Simulation summary

We ran r2SCAN+rVV10 on Li6HgI8 (space group #225) and found that its mean electron mass is 0.31 m_e.
When PdCrSe4 (space group #12) is calculated with DFT-HSE06, the calculated band gap is 0.00 eV.
When Ca2Cu4GaSi3 (space group #99) is calculated with DFT-r2SCAN, the energy of formation is -0.40 eV/atom.
When YIrAsO (space group P4/nmm) is calculated with DFT-r2SCAN, the width of hyperbolic range is 0.58 eV and the mean interband ε2 from 800 to 2500 nm is 3.6.
We ran r2SCAN+rVV10 shifted to the HSE06 gap on RbK2SbCl6 (space group #146) and found that its refractive index at 589 nm (across c) is 1.80 and its refractive index at 589 nm (along c) is 1.78.
We ran DFT-r2SCAN on Sc4PtGeO (space group #63) and found that its resistivity times mean free path along worst axis is 147 ×10⁻¹⁶ Ω m².
When ThS3 (space group #11) is calculated with r2SCAN+rVV10, the hole mass (at 3° from a) is 0.69 m_e, the hole mass (along b) is 2.8 m_e and the hole mass (at 3° from the normal to the ab plane) is 13 m_e.
We ran DFT-r2SCAN on AgCd2WO6 (space group #12) and found that its sizes of spin moments (with spin-orbit coupling, Ag) is 0.42 μB.